Formula  Case  Functional  Remark  Log10 of the uptake rate on Mo(110) over that on chlorinated cristobalite (250 °C)
bare Mo(110) versus α-cristobalite SiO2(101) with 4.9 Cl per nm²  initial uptake of MoCl5 with no inhibitor, precursor at 10 Pa  transition-state theory on rev-vdW-DF2//r2SCAN+rVV10 (no better than guessing on published processes)  this method missed its lab check on sticking probabilities; first steps on ideal surfaces, not a film's selectivity; this approach missed its lab check on selectivity; uptake on Mo(110) may be too high  16.0